Computed values

r2SCAN meta-GGA run on LaRhGa5 (space group P4/mmm), Zn substituting for Ga (12-fold site), 1 in 20 finished: substitution energy = 0.34 eV